At the r²SCAN+U+rVV10 level, Cl6 Re1 V1 (P-31c) shows a max. atomic moment of 2.36 Bohr magnetons, a magnetization of 0.00 T and a lowest energy among non-FM spin configurations, referenced to FM of -68 meV per magnetic atom.
At the r²SCAN+U level, Mn3Fe3W2O12 (P1) shows a mean atomic volume of 11 Å³/atom.
According to BEEF-vdW, spinel manganese dioxide has a net magnetization of 0.0 Bohr magnetons per atom.
At the r²SCAN linear response level, Ba1 Ni2 O4 Sr1 (C2/m) (transition: Néel) shows a Weiss constant θ from linear-response J<sub>ij</sub> of -891 K, a linear-response magnon bandwidth W of 290 meV and a spin-wave velocity v<sub>sw</sub> from linear-response theory of 124.5 km/s.
According to GGA-PBE, Os1 Ta4 W4 (C2/m) has a formation enthalpy of -0.2 eV atom⁻¹.
At the r²SCAN level, Cu2 Li1 O4 V1 (Pmn2<sub>1</sub>) shows a calculated minimum direct band gap of 1.39 eV.
According to r²SCAN+rVV10, Br1 Mn1 Y1 (P-3m1) has a max. atomic moment of 2.91 Bohr magnetons, a magnetization of 0.00 T, a magnitude of the spin polarization at the Fermi level of 0.0 % and a lowest energy among non-FM spin configurations, referenced to FM of -314 meV per magnetic atom.
According to r²SCAN, NpCuPO (P4/nmm) has a net magnetization of 0.0 Bohr magnetons per atom.
At the r²SCAN level, Al3 Au2 Hf3 Pd1 (I-4m2) shows a formation enthalpy of -0.6 eV atom⁻¹.
According to r²SCAN, Ca3 Mn5 N8 (P-4) (remark: the magnetic order is undecided) has a max. atomic moment of 3.45 Bohr magnetons, a magnetization of 0.40 T and a magnitude of the spin polarization at the Fermi level of 11 %.
According to HSE, Ag1 La1 O4 Ti1 (P4/nmm) has a calculated E<sub>gap</sub> of 3.0 eV.
At the r²SCAN level, Ba1 Ge3 Ni3 (Pm-3n) shows a theoretical density of 6.38 g cm⁻³, a cohesive energy per atom of 4.21 eV atom⁻¹ and a density of states at the Fermi level of 0.44 per eV per atom.
According to r²SCAN, CdSb-type zinc monoarsenide has a theoretical density of 6.00 g cm⁻³, an energy relative to competing phases of 23 meV per atom and a cohesive energy per atom of 2.37 eV atom⁻¹.
According to r²SCAN+rVV10, Sr4SbI5 (Cmmm) has a mean atomic volume of 43 Å³/atom.
According to HSE, Ba1 Hf2 O6 Ra1 (Fm-3m) has a calculated E<sub>gap</sub> of 5.2 eV.
According to HSE, As2 Se2 Te1 (C2/m) has a calculated minimum direct band gap of 0.97 eV.
According to r²SCAN, thallium(I) chloride (P-6m2) has a theoretical density of 6.01 g cm⁻³, an energy relative to competing phases of 17 meV per atom and a cohesive energy per atom of 2.85 eV atom⁻¹. Experimentally, TlCl (Pm-3m) has a density of 7004 kg/m³, or 7.004 g/cm³ (303 K) and a cohesive energy of 117.5 kcal/mol (298 K).
At the GGA-PBE level, Al1 Cu1 Li4 S4 (P2<sub>1</sub>/m) shows a net magnetization of 0.0 Bohr magnetons per atom.
At the r²SCAN level, Cs2 Ni2 O3 (I4/mmm) shows a max. atomic moment of 1.22 Bohr magnetons, a magnetization of 0.00 T and a lowest energy among non-FM spin configurations, referenced to FM of -170 meV per magnetic atom.
According to r²SCAN, Ca1 Cu2 S4 Si1 (Pmn2<sub>1</sub>) has a formation enthalpy of -1.0 eV atom⁻¹.
At the r²SCAN level, La1 Rh2 Zn2 (P4/nmm) shows a net magnetization of 0.0 Bohr magnetons per atom.
According to r²SCAN, Be1 N2 Zr1 (P2<sub>1</sub>/c) has a formation enthalpy of -1.5 eV atom⁻¹.
At the HSE level, Rb2Te7 (R-3) shows a calculated E<sub>gap</sub> of 0.7 eV.
At the r²SCAN level, B1 Pa2 Rh6 (P4/mmm) shows a theoretical density of 13.01 g cm⁻³, an energy relative to competing phases of 53 meV per atom, a cohesive energy per atom of 6.65 eV atom⁻¹ and a density of states at the Fermi level of 0.47 per eV per atom.